Computed values

With r²SCAN+rVV10, we obtain for YSb(100) [Fm-3m] on top of CuSe2(101) [Pnnm] a work of separation of 0.959 J/m², a shortest distance across of 2.88 Å and a contact potential of -1.15 eV. With r²SCAN with HSE06 band edges, we obtain for Ni2Si/AlP(110) (remark: this method failed a lab check: a barrier's change between two contacts on one III–V crystal; this method failed a lab check: a barrier's change between two nitrides or other such compounds on Si or Ge) an electron barrier of 0.565 eV and a hole barrier of 1.69 eV. Calculations on Tm/SiGe(100) with r²SCAN yield an interface energy of -2.78 J/m². With r²SCAN+rVV10 with HSE06 band edges, we obtain for the Cu2ZnGeSe4(001) [I-42m]/BaZnOS(010) [Cmcm] heterojunction a valence offset (film less substrate) of 1.35 eV and a conduction offset (film less substrate) of -1.23 eV. With r²SCAN+rVV10 with HSE06 band edges, we obtain for the RbCaF3(100) [Pm-3m]/Lu2O3(100) [Ia-3] heterojunction a valence offset (film less substrate) of -3.42 eV and a conduction offset (film less substrate) of -0.421 eV. Calculations on the YMg(100) [Pm-3m]/AgLaOS(102) [P4/nmm] contact with r²SCAN+rVV10 with HSE06 band edges (remark: this method failed a lab check: a barrier's change between two metals on one substrate) yield an electron barrier of 0.113 eV and a hole barrier of 2.28 eV. Calculations on TaS2(0001) [P63/mmc] on top of BaAl2Te4(100) [P4/nbm] with r²SCAN+rVV10 (remark: this method failed a lab check: work of separation) yield a work of separation of 0.213 J/m². With r²SCAN+rVV10, we obtain for LaN(100) [Fm-3m] on top of Si3N4(10-10) [P63/m] a work of separation of 2.83 J/m², a shortest distance across of 1.71 Å and an interface dipole of -3.31 eV.